DFT results

Q: What does PET-OMat-S (machine-learned potential) give for NaLaSbI (P4/mmm, tetragonal)?
A: The lowest q = 0 optical phonon frequency ν_opt (minus sign if imaginary) is 36.23 1/cm.

Q: What does GFN1-xTB (tight binding) give for zinc-blende AlP (under +2.25% shear between [110] and [001])?
A: The lowest q = 0 optical phonon frequency ν_opt (minus sign if imaginary) is 362.5 1/cm.

Q: What does PBEsol give for baddeleyite TiO₂?
A: The lowest q = 0 optical phonon frequency ν_opt (minus sign if imaginary) is 137.4 1/cm.

Task: estimate the PET-OMAD-S (machine-learned potential) result for RuCuAl (I4mm, tetragonal).
Answer: lowest q = 0 optical phonon frequency ν_opt (minus sign if imaginary) 195.9 1/cm

Task: estimate the PET-OMAD-S (machine-learned potential) result for a sheet of SnBiSbTe4 (+1.5% biaxial strain in its plane).
Answer: lowest q = 0 optical phonon frequency ν_opt (minus sign if imaginary) 28.27 1/cm

Task: estimate the PBE result for In₃ScAl₂N₆ (P31m, trigonal).
Answer: lowest q = 0 optical phonon frequency ν_opt (minus sign if imaginary) 129.7 1/cm

Q: What does PET-OMat-S (machine-learned potential) give for Sc₂CN (R3̄m, rhombohedral)?
A: The lowest q = 0 optical phonon frequency ν_opt (minus sign if imaginary) is 196.6 1/cm.

Q: What does LDA give for rock-salt ZrC (+1.5% [001] uniaxial strain)?
A: The lowest q = 0 optical phonon frequency ν_opt (minus sign if imaginary) is 405.0 1/cm.

Q: What does GFN1-xTB (tight binding) give for PdCo3Si4 (R3)?
A: The lowest q = 0 optical phonon frequency ν_opt (minus sign if imaginary) is 121.1 1/cm.

Q: What does MACE-MPA-0 (machine-learned potential) give for Ba2TiPbO6 (Amm2)?
A: The lowest q = 0 optical phonon frequency ν_opt (minus sign if imaginary) is 67.65 1/cm.

Task: estimate the PBE result for SrC2-II (C2/c) (-3% uniaxial strain along [001], other dimensions held).
Answer: lowest q = 0 optical phonon frequency ν_opt (minus sign if imaginary) 57.56 1/cm, ⟨ε∞⟩ 3.588 and long-wavelength index of refraction (isotropic average) 1.894

Q: What does r2SCAN give for ordered CdS₀.₅Se₀.₅ (P6₃mc, hexagonal)?
A: The lowest q = 0 optical phonon frequency ν_opt (minus sign if imaginary) is 26.82 1/cm.

Task: estimate the PBEsol result for Mg₂ZnO₃ (I4/mmm, tetragonal) (-0.8% biaxial strain parallel to (001)).
Answer: lowest q = 0 optical phonon frequency ν_opt (minus sign if imaginary) 162.5 1/cm, ⟨ε∞⟩ 3.823, long-wavelength index of refraction (isotropic average) 1.955 and extraordinary minus ordinary refractive index -0.018

Task: estimate the r2SCAN result for hcp Ag (P63/mmc) (-3.6% biaxial strain in the (0001) plane).
Answer: lowest q = 0 optical phonon frequency ν_opt (minus sign if imaginary) 58.64 1/cm

Q: What does MACE-MPA-0 (machine-learned potential) give for In₃Ga₂AlN₆ (Cm, monoclinic)?
A: The lowest q = 0 optical phonon frequency ν_opt (minus sign if imaginary) is 82.52 1/cm.

Task: estimate the PBE+D3(BJ) result for Ba2AgSb (Fm-3m) (+1% biaxial strain in the (110) plane).
Answer: lowest q = 0 optical phonon frequency ν_opt (minus sign if imaginary) 56.71 1/cm